Computed values

* amorphous SiO2 with 4.1 OH per nm², band of the antisymmetric Si-O stretch of O bonded to two Si (one mode per cell) at the reacting site after the step O-H* + Si(nPr)Cl3 → O-Si(nPr)Cl2* + HCl, 1.5 nm² cell: r2SCAN+rVV10 (remark: such values missed their lab check in r2SCAN+rVV10; one small patch, and a learned potential made the glass; the product may have lower forms) harmonic wavenumber 1149 cm-1, harmonic wavenumber with D in place of H 1153 cm-1
* dissociative electron ionisation of isolated GeH₃(SiH₃) (products: GeH₃, SiH₃⁺, 2 e⁻): CCSD(T)//ωB97X-D3(BJ) (remark: not checked against measurements) thermochemical threshold energy at 0 K 11.20 eV
* CNH₂* dissociation to CNH* + H* at the (111) surface of nickel: harmonic transition-state theory on r2SCAN+rVV10//rev-vdW-DF2 (remark: the same calculation in rev-vdW-DF2 missed its lab check on barriers) log10 of the forward rate constant in s⁻¹ (200 °C) 0.1, log10 of the forward rate constant in s⁻¹ (300 °C) 2.2, log10 of the forward rate constant in s⁻¹ (400 °C) 3.7, log10 of the backward rate constant in s⁻¹ (300 °C, per site at unit coverages) 1.6
* β-Si₃N₄(0001) surface with 6.0 NH₂ and 6.0 NH groups per nm², etch step (*N)2(*NH)Si(NH2) + H2O(g) → (*N)2(*NH)Si(OH) + NH3(g) (H2O replacing NH2), lateral cell area of 1.50 nm²: transition-state theory on r2SCAN+rVV10 (remark: this method missed its lab check on barriers) log10 of the rate of crossing the barrier in s⁻¹ (from the gas at 1 Torr, per free site, 25 °C) -18.5, log10 of the rate of crossing the barrier in s⁻¹ (from the gas at 1 Torr, per free site, 250 °C) -9.8, log10 of the rate of crossing the barrier in s⁻¹ (from the gas at 1 Torr, per free site, 600 °C) -5.2, log10 of the rate constant of crossing the barrier in s⁻¹ (from the adsorbed state, 25 °C) -14.9, log10 of the rate constant of crossing the barrier in s⁻¹ (from the adsorbed state, 250 °C) -3.5, log10 of the rate constant of crossing the barrier in s⁻¹ (from the adsorbed state, 600 °C) 2.5
* amorphous In-Ga-Zn-O (In:Ga:Zn = 2:1:3), O atom (bonded to 2 In and 1 Ga; 3.90 Å from the defect) at interstitial H (charge -1; as a hydroxyl; nearest metals Zn at 2.3 Å, Zn at 2.4 Å, Zn at 2.5 Å, In at 2.5 Å and Zn at 2.7 Å): LAK on r2SCAN geometries (remark: such values missed their lab check; a learned potential made the glass; it may ionize in a larger cell; metals trap two of the electrons, and in HSE06 such forms are almost never as stable as charge +1; includes a lasting rearrangement of the glass) quadrupole coupling C_Q of ¹⁷O 4.83 MHz
* surface dissociation step AlH₂F* + * → AlHF* + H* on Al/Co-terminated CoAl(110): rev-vdW-DF2 (remark: this method puts whole depositions too far uphill) reaction energy (each species adsorbed separately) -0.20 eV
* first intermediate in the aqueous cleavage of the Si-O bond of Si(OSiH3)3-OH (a cluster model of SiO2) by NH2OH (by its O), 3 further explicit waters, etchant at 1 mol/L, associative path; at this point: adduct: B3LYP-D4/C-PCM Si-O distance (bond to the leaving group) 1.669 Å
* the first transition state in the aqueous cleavage of the Si-O bond of Si(NHSiH3)2(OH)-OSiH3 (a cluster model of silicon oxynitride) by HF, 3 further explicit waters, etchant at 1 mol/L, associative path; at this point: Si-F forms and 2 H transfers: ωB97M-V/SMD//B3LYP-D4 Si-O Wiberg bond order (bond to the leaving group) 0.60, intrinsic atomic orbital charge on the central Si 1.81 e, intrinsic atomic orbital charge on the leaving O -1.02 e, Si-F Wiberg bond order (forming bond) 0.21
* gaseous ZnFI, name: fluoroiodozinc: r2SCAN-D4//ωB97X-D3(BJ) (remark: this method's mean absolute error is over its lab check's limit) vertical ionization energy 10.18 eV
* zinc blende gallium(III) antimonide (F-43m, No. 216), substitutional sodium impurity at the gallium site, best-case growth conditions for incorporation, μ_Na = -0.79 eV and μ_Ga = -0.34 eV with the elemental standard states as zero: r2SCAN+rVV10 with HSE06 band edges (remark: an unsure finite-size correction; not checked against measurements) formation energy with Fermi level at valence band top (charge -2) 2.69 eV, formation energy with Fermi level in mid gap 1.81 eV
* amorphous In-Ga-Zn oxide (In:Ga:Zn = 1:1:2), O atom (bonded to 2 Ga and 1 Zn at 1.84 to 1.97 Å), defect-free, quenched sample 6: LAK on r2SCAN geometries (remark: such values missed their lab check; a learned potential made the glass) quadrupole coupling C_Q of ¹⁷O 5.40 MHz
* electron-impact fragmentation of Ru(CO)₃(PF₃) gas into the positive ion Ru(CO)₃⁺ and the negative ion PF₃⁻: PBE0-D3(BJ)//ωB97X-D3(BJ) (remark: not checked against measurements) thermochemical threshold energy at 0 K 9.43 eV
* the reaction CH3NC* → CH2NC* + H* on Cu(111): r2SCAN+rVV10//rev-vdW-DF2 (remark: the same calculation in rev-vdW-DF2 missed its lab check) activation barrier from the adsorbed reactant 1.47 eV
* the gas-phase dissociation ZrCpMe2⁻ → ZrCpMe + CH3⁻: ωB97M-V//ωB97X-D3(BJ) (remark: not checked against measurements; a ground state's spin is unsure) dissociation energy at 0 K 3.30 eV
* hydrogenated amorphous silicon carbonitride (SiCN:H) with 39% H (modelled as Si36N22C28H54), reaction Si-H + H2 → Si-H + H2 of one molecule with one Si-H bond, at one 1.49 Å bond picked as typical, with the attacked Si bonded to 1 H, 1 N and 2 C, and the leaving H to 1 Si: r2SCAN+rVV10 (remark: not checked against measurements; the glass is a bond-switching model) energy of the molecule beside the bond before it reacts (relative to the free gas and the empty glass) 0.02 eV
* nitrogen-on-oxygen substitutional defect in amorphous indium-gallium-zinc oxide (In:Ga:Zn molar ratio of 3:1:1), fourfold oxygen site, In–O bonds of 2.12, 2.24, 2.34 and 2.37 Å before substitution, εF at the CBM, ½N₂ and ½O₂ as references: HSE06 hybrid DFT (remark: a learned potential made the glass; not checked against measurements, and a related check on crystals missed; one site in one model) formation energy (charge -1) 4.10 eV